First-principles data

[BEEF-vdW] MgCd2HgTe4, (11-20) film, about 9 Å thick, with S for the outermost Te: ionisation energy = 5.72 eV
[HSE12s] (10-11) YCr2O6 surface [No. 162], film 12.7 angstroms in thickness: ionisation energy = 7.12 eV
[r2SCAN+D3(BJ)] Cs5H4Br [C2/m], (010) surface, 9.1 Å film: ionisation energy = 3.34 eV
[HSEsol] (110) calcium silicon nitride surface [No. 122], film 9.2 angstroms in thickness: ionisation energy = 5.15 eV
[HSE06] (001) Ca2LaSbO6 surface [No. 14], film 4.1 angstroms in thickness: ionisation energy = 4.62 eV
[MS-B86bl] (010) Pb2CdSe2Te surface [No. 71], film 9.1 angstroms in thickness: ionisation energy = 4.24 eV
[HSE06] CsNaHgF6 [P312], (11-20) surface, 5.9 Å film (remark: doubtful: this k-mesh is coarse for a metal): ionisation energy = 8.19 eV
[HSE06] (100) CdHg4S2Se3 surface [No. 44], film 6.4 angstroms in thickness: ionisation energy = 5.93 eV